- ZrSnS2Se2, sheet: DFT (r2SCAN) ionization energy 6.3 eV
- ordered Hg0.5Zn0.5S (space group Cm): DFT-PBE cell length a 14.94 Å, lattice parameter b 4.011 Å, lattice parameter c 9.696 Å
- WMoC (space group I-4m2): DFT-PBEsol cell length a 4.272 Å, lattice parameter c 7.997 Å
- Na3Ba3Bi2P (space group P-6): SevenNet-l3i5 (machine-learned potential) bulk modulus B_0 29 GPa
- ferroelectric lithium niobate, Cd at the Li position, 12.5% Cd: DFT-PBE cell length a 5.260 Å, lattice parameter c 13.99 Å, mean dopant-site bond length (CN = 6) 2.355 Å, volume change per atom 2.807 %
- Li2Ag2SO (space group Immm): DFT-PBE hole effective mass (harmonic mean over directions) 0.936 m0, Voigt–Reuss–Hill shear modulus 9.41 GPa, VRH-averaged elastic modulus E 26.41 GPa, frequency of the highest optical mode at Γ in the computed cell 538.6 1/cm, ΔE_mix vs. I4/mmm LiAgO and I4/mmm LiAgS 17.74 meV atom⁻¹, ν_VRH 0.403
- RuB2 (space group Pmmn): DFT-PBEsol near-Fermi-level density of states (DOS, window half-width ≈ 0.2 eV) 0.217 states/eV per atom
- W2S3Se (space group Pmc21): PBE+D3(BJ) cell volume per atom 18 Å³/atom
- ordered GaSe0.5S0.5 (space group R3m), Sb at the S position, 1 in 7: PBE+D3(BJ) cell length a 3.746 Å, lattice parameter c 23.21 Å, mean dopant-site bond length (CN = 3) 2.609 Å, volume change per atom 1.501 %
- Ga3P2Sb(010) surface (space group Imm2), 12.2 Å film: RPBE surface energy per unit area 0.6 J m-2
- B2 TaW, neutral Ta on the W site, 32-atom cell: DFT-PBEsol near-Fermi-level density of states (DOS, window half-width ≈ 0.4 eV) 0.752 states/eV per atom
- ordered Sn0.5Si0.5O2 (space group C2221): SevenNet-0 (machine-learned potential) Debye temperature (elastic) 281.6 K